Calculated properties

Within r2SCAN+rVV10, a surface F atom (bonded to Al, and to Al of the adsorbate; 0.4 Å above the adsorbate-free surface's top heavy atom) beside intact adsorbed AlCl3 on F/a-Al₂O₃ at 7.2 F atoms nm⁻² (surface coverage 0.90 nm⁻²) (remark: one small patch, and a learned potential made the glass; the surface is metastable, as it has a lower form; a bond of the surface opens) is found to have a r(F-Al) of 1.77 Å and a fluorine–aluminum bond distance to the adsorbate of 1.80 Å.
Within PBE0-D3(BJ)//ωB97X-D3(BJ), the gas-phase dissociative ionization e⁻ + ZnH(OiPr) → ZnH + OiPr⁺ (rearranged) + 2 e⁻ (remark: not checked against measurements) is found to have a thermochemical onset at 0 K of 9.24 eV.
the asymmetric Σ3 [11̄0] tilt boundary in NaCl-type ZrN with (551̄) of one grain facing (117) of the other was studied in PBEsol (remark: not checked against measurements; a lower structure may exist; the cut leaves faces that lie above the crystal's plain ones), where its work of separation, W_sep equals 3.76 J/m².
a free-standing (011) film of 8 cation layers cut from polar orthorhombic (Pca21) HfO2 (polar axis c, 1×2 cell, with 1 × (O²⁻ added on the positive face and O²⁻ taken off on the negative face) per 74 Å² cell) was studied in r2SCAN+rVV10 (remark: not checked against measurements), where its surface stress component parallel to the 5.22 Å lattice vector (positive = tensile) equals -0.73 N/m, its surface stress f⊥ (perpendicular to the 5.22 Å cell edge, positive for tension) equals 5.65 N/m and its magnitude of the shear component of the surface stress along the 5.22 Å axis equals 0.32 N/m.
Within r2SCAN-D4//PBE0-D3(BJ), the gas-phase reaction [Ga(OMe)3]2 → 2 Ga(OMe)3 (remark: not checked against measurements) is found to have a dissociation enthalpy at 298 K of 204.1 kJ/mol.
Within ωB97M-V/SMD//B3LYP-D4 with 12 explicit outer waters, [In(C₆H₅N₃)(H₂O)₅]³⁺(aq) ⇌ [In(C₆H₄N₃)(H₂O)₅]²⁺(aq) + H⁺(aq) (ligand, in any protonation state: benzotriazole) (remark: this method missed its lab check; the method's mean absolute error on like measurements is 1.6 log units) is found to have an acid dissociation constant (pKa) at 25 °C of 4.1 and a standard-state reaction Gibbs free energy (25 °C) of 23.6 kJ/mol.
LiRuGa2 in Fm-3m (r2SCAN structure) was studied in LAK, where its ballistic conductance per unit area across the (001) plane equals 0.851 ×10¹⁵ S/m², its ballistic conductance per unit area across the (110) plane equals 0.852 ×10¹⁵ S/m² and its ballistic conductance per unit area across the (111) plane equals 0.848 ×10¹⁵ S/m².
gaseous Rh(OH)3 (name: trihydroxorhodium) was studied in ωB97M-V//ωB97X-D3(BJ), where its spin multiplicity of the ground state equals 1.